SrS3 in Aea2, +2.4% biaxial strain in the (001) plane, other dimensions held
functional: PBEsol
remark: doubtful: two programs disagree under PBEsol
electron band mass: 0.69 m_0

NaCaIrH6 in P4/nmm, -0.8% biaxial strain in the (001) plane
functional: r2SCAN
electron band mass: 0.54 m_0

Ta4Ru2NiPdSn4 in I-4
functional: r2SCAN+rVV10
electron band mass: 0.65 m_0

Zn2HgS3 in P1, no. 1
functional: PBEsol
electron band mass: 0.18 m_0

Ag2HgSiOTe3 in Cm, no. 8
functional: PBEsol
remark: doubtful: the gap is so narrow that the bands may be inverted
electron band mass: 0.11 m_0

MgAu2SiS2Se2 in C2, no. 5
functional: LDA
electron band mass: 0.52 m_0

Cs2InBiBr6 in Fm-3m, no. 225
functional: HSE06
electron band mass: 0.19 m_0

LuInCr2O8 in P-3m1, no. 164
functional: MS-PBEl
remark: doubtful
electron band mass: 1.57 m_0

Pb3Hf2S7 in I4/mmm, no. 139
functional: LAK
remark: doubtful: the result may have an error that comes from the set-up or the analysis
electron band mass: 0.32 m_0

Bi2SiN2O2 in P-3m1, no. 164
functional: r2SCAN
electron band mass: 0.69 m_0

GaS in R-3m, at 1 GPa
functional: mBEEF
remark: doubtful
electron band mass: 0.54 m_0

ScIn2BN4 in R3m, no. 160
functional: HSE06
electron band mass: 0.17 m_0

ordered Mg0.5Hg0.5S0.25Se0.75 in R3m, no. 160
functional: r2SCAN+rVV10
electron band mass: 0.07 m_0

TlMgSbBr6 in P312, no. 149, at 2 GPa
functional: r2SCAN
electron band mass: 0.98 m_0

C16H4F6P2Se2 in P-1, no. 2
functional: LDA
electron band mass: 4.26 m_0

Sr3Al2O6 in I4/mmm, no. 139, (100) biaxial strain, ε∥ = +2.4%, ε⊥ = 0
functional: PBEsol+D3(BJ)
electron band mass: 0.49 m_0

ordered W0.5Mo0.5S1.5Se0.5, sheet, uniaxial strain of +1% in the sheet plane, transverse to the shortest primitive vector
functional: GFN1-xTB (tight binding)
electron band mass: 0.50 m_0

Rb2MgBr2Cl2 in I4/mmm, no. 139, at the lattice parameters of Cs2MgBr2Cl2
functional: HSE06
electron band mass: 0.38 m_0

Mg2SiS4 in P-3m1, no. 164
functional: r2SCAN
electron band mass: 0.34 m_0

GeHfO3 in Pm-3m, no. 221, at 6 GPa
functional: HSE06
electron band mass: 0.29 m_0

Pb3ZrTi2O9 in P4/mmm, no. 123
functional: rSCAN
electron band mass: 0.79 m_0

K6Na6BiAs3 in Cm, no. 8
functional: EV93
electron band mass: 0.10 m_0

K3SeO4F in P-43m, no. 215
functional: HSEsol
electron band mass: 0.56 m_0

Na2BePbP2 in P3m1, no. 156
functional: N12
electron band mass: 0.44 m_0